Simulation summary

formula & symmetry & functional & ΔE_mix vs. I-4 Cu2ZnSnS4 and I-4 Cu2ZnSnSe4 [meV per atom] \\
\hline
Cu2ZnSnSe2S2 & P1 & rev-vdW-DF2 & 2.391 \\